ZrBi3Ag2NaS8 (C2/m, no. 12) / DFT-HSE06 / ρ: 5.649 g cm⁻³ / mean distance to the closest neighbouring atom: 2.701 Å / cell parameter a: 13.88 Å / lattice parameter b: 7.923 Å / unit-cell edge length c: 7.947 Å / cell angle beta (conventional cell): 125.3 degrees
(10-10)-oriented PdF3 surface (P321, no. 150), d_slab = 6.3 Å / DFT-HSE06 (remark: doubtful: it includes the strain energy of another functional's geometry) / surface energy γ: 0.17 J m-2
chalcopyrite GaAlAs2 (I-42d), neutral Ga-on-As antisite, 40-atom cell / r2SCAN+D4 / total spin moment m_s of the cell: 2 μB / max. atomic spin moment m_s: 0.273 μB
AgYS2 (C2/m, no. 12), neutral missing S atom (site 2 of 2), supercell size: 32 atoms / revM06 / calculated max. energy gap near E_F: 3.654 eV / calculated HOMO-LUMO gap: 3.654 eV
FeIr2Pt (I-4m2) / PET-OMat-S (machine-learned potential) / formation energy: -0.05 eV atom⁻¹
(1 0 0)-oriented m-HfO2 surface, d_slab = 15.1 Å / DFT-r2SCAN / E_vac − E_CBM: 3.28 eV; vs measured: HfO2 (phase not stated): electron affinity 2.7 eV
Pt3CoHf12 (Fm-3, no. 202) / DFT-r2SCAN / ρ: 15.11 g cm⁻³ / mean distance to the closest neighbouring atom: 2.747 Å / cell parameter a: 10.70 Å / average distance between Pt and its 12 nearest neighbours: 2.999 Å / average distance between Co and its 12 nearest neighbours: 2.965 Å
anti-CdI2-type Ta2C, Cu substituting for Ta, on 1 of 18 sublattice sites / r2SCAN+SOC / near-Fermi-level density of states (DOS, window half-width ≈ 0.4 eV): 0.262 states/eV per atom
Pt3HfMg2 (P-3m1, no. 164) / r2SCAN+D3(BJ)-ATM / formation energy: -1.00 eV atom⁻¹
InGa3Te2Se2 (Cm), sheet, 2 layers / HSE06+D3 / cleaving energy: 0.19 J m-2
L10 PtFe, Zn substituting for Fe, x_Zn = 25% / DFT-r2SCAN / near-Fermi-level density of states (DOS, window half-width ≈ 0.4 eV): 0.582 states/eV per atom / spin polarization near the Fermi level: -58.60 % / total spin moment m_s of the cell: 11.16 μB / max. atomic spin moment m_s: 3.383 μB
(0 1 0)-oriented TiZrSi4 surface (P-1, no. 2), d_slab = 15.1 Å / DFT-HSE06 (remark: doubtful: it includes the strain energy of another functional's geometry) / surface energy γ: 1.77 J m-2
Sc3Zn2Ga (P4/mmm), (110) surface, 7.0 Å film / r2SCAN+SOC / surface energy γ: 1.40 J m-2
Sn2Ir2Ba (P4/nmm, no. 129) / DFT-r2SCAN / near-Fermi-level density of states (DOS, window half-width ≈ 0.2 eV): 0.550 states/eV per atom
ZrTeS4 (C2/m) / PET-MAD-S 1.6+D3(BJ) (machine-learned potential) / minimum optical phonon frequency ω_min at the Γ point (imaginary modes negative): 31.57 1/cm
Ga4AuPd3Ca2 (C222, no. 21), Zn substituting for Ga (site 2 of 3), on 1 of 12 sublattice sites / DFT-HSE06 / near-Fermi-level density of states (DOS, window half-width ≈ 0.4 eV): 0.400 states/eV per atom
antiperovskite Cu3PdN, Pt substituting for Pd, on 1 of 8 sublattice sites / DFT (LDA) (remark: doubtful: it includes the strain energy of another functional's geometry) / energy of substitution: 0.37 eV
Ga2Rh2Y (Cmme, no. 67), In substituting for Ga (4-fold site), on 1 of 12 sublattice sites / DFT-HSE06 / energy of substitution: 0.65 eV
AlAgS2 (P3m1, no. 156), Bi substituting for Ag, on 1 of 9 sublattice sites / DFT-r2SCAN / cell parameter a: 3.526 Å / unit-cell edge length c: 7.010 Å / average of the 4 shortest interatomic distances from the doping site: 2.993 Å / volumetric strain based on volume per atom: 2.854 %
CaMg2Cu2 (I4/mmm) / PET-MAD-S 1.6 (machine-learned potential) (remark: without LO-TO splitting) / highest phonon wavenumber at q = 0 (without LO–TO splitting): 294 1/cm
Sn2YCa (P4/mmm, no. 123) / BLYP / formation energy: -0.57 eV atom⁻¹
LaLuO3 (P63/mmc) / DFT-PBEsol / bulk modulus B_0: 139 GPa
NbVC (C2/m), neutral V-on-Nb antisite, 36-atom cell, from the pure elements / MACE-MPA-0 (machine-learned potential) / defect formation energy: 0.05 eV
Mg2La3Ga9 (C2/m) / DFT-PBEsol / near-Fermi-level density of states (DOS, window half-width ≈ 0.4 eV): 0.376 states/eV per atom
(11-20)-oriented AuCaBa2 surface (R3m, no. 160), d_slab = 6.7 Å / DFT-r2SCAN / mean distance to the closest neighbouring atom: 3.277 Å / geometric slab thickness excluding atomic radii: 4.617 Å / minimum distance between any two atoms: 2.918 Å
PdPtCo2 (P4/nmm, no. 129) / SevenNet-l3i5 (machine-learned potential) / G_Hill: 77.64 GPa / E_VRH: 199.6 GPa / elastic stiffness coefficient c11: 333.5 GPa / elastic stiffness coefficient c12: 69.86 GPa / elastic stiffness coefficient c13: 120.8 GPa / elastic stiffness coefficient c33: 163.6 GPa
PbSnSSe (P21/m), Te substituting for Se, 1 in 8 / MACE-MPA-0 (machine-learned potential) / energy of substitution: 0.43 eV
Mg2B (C2/m, no. 12), C substituting for B, on 1 of 18 sublattice sites / DFT-PBEsol / near-Fermi-level density of states (DOS, window half-width ≈ 0.4 eV): 0.308 states/eV per atom
Pd6Cu2Ge (C2/m), Ga substituting for Ge, 1 in 4 / SG4 / near-Fermi-level density of states (DOS, window half-width ≈ 0.4 eV): 0.614 states/eV per atom
Sc2S (P6_3mc, no. 186) / DFT-r2SCAN / cell parameter a: 3.539 Å / unit-cell edge length c: 11.45 Å
(0001)-oriented Sc2Te3 surface (R-3c, no. 167), d_slab = 9.9 Å / HISS (remark: doubtful: it includes the strain energy of another functional's geometry) / surface energy γ: 0.06 J m-2
(3 1 1)-oriented cubic CaF2 surface, d_slab = 11.5 Å / DFT-r2SCAN / surface energy γ: 1.13 J m-2; vs measured: CaF2 (fluorite, Fm-3m): surface energy 0.45 J/m² (controlled cleavage)